HSE06 run on AsGaInP (R3m) finished: calculated smallest direct gap = 1.12 eV, bandgap calculated with spin–orbit coupling (SOC) = 1.04 eV
HSE06 run on Mg2Si2AsP3 (C2) finished: calculated smallest direct gap = 1.93 eV
HSE06 run on NaSr2IO6 (P21/c) finished: calculated smallest direct gap = 4.97 eV
HSE06 run on As4Se8Si (P-4) finished: calculated smallest direct gap = 2.02 eV